DFT results

crystal  system  theory  remark  result
Al₀.₇₅Sc₀.₂₅N with dual cation substitution by Ca (2.08%) and Hf (2.08%) in the layered-hexagonal (h-BN-type) phase, layers held planar  stress-free, one quasi-random Al34Sc12HfCaN48 cell  DFT-LDA  not checked against measurements  E − Ewz 65.4 meV per formula unit
amorphous InGaZnO4  Zn atom (neighbours O at 1.93, 2.02, 2.02 and 2.03 Å; nearest metal In at 2.94 Å; 2.39 Å from the defect) at an O vacancy (charge +2; the missing O was bonded to 2 Ga and 1 Zn; nearest metals Ga at 2.3 Å, Zn at 2.4 Å, Ga at 2.4 Å, Ga at 3.1 Å and In at 3.5 Å)  DFT (r2SCAN)  not checked against measurements; a learned potential made the glass; without the cell's charged background, about 0.2 eV higher per unit of positive charge; with the core hole its sign may differ  initial-state chemical shift of the Zn 1s binding energy from its mean in the defect-free film 0.38 eV; change in the atom's initial-state Zn 1s binding energy on introducing the defect 0.80 eV
amorphous indium gallium zinc oxide with an atomic ratio of In:Ga:Zn = 2:2:1  O atom (bonded to 3 Ga at 1.86 to 1.98 Å), defect-free, quenched sample 8  DFT (r2SCAN)  such values missed their lab check; a learned potential made the glass  ¹⁷O C_Q 4.49 MHz; electric field gradient asymmetry parameter 0.39
Si(100)-(2×1), with one Cl on each dimer atom  etch step (*Si)2(*SiCl)SiCl + HCl(g) → (*Si)(*SiCl)SiCl2 + *SiH (HCl breaking the Si-Si back bond), 1.18 nm² cell  r2SCAN+rVV10  -  r(Si-Cl) at the TS, bond formed 2.91 Å; r(Si-H) at the TS, bond formed 1.70 Å; Cl-H separation at the saddle point (bond broken in the reaction) 1.81 Å; Si···Si separation in the transition state, a bond that is broken 2.71 Å; lower bound on the magnitude of the transition-state imaginary frequency 486 cm-1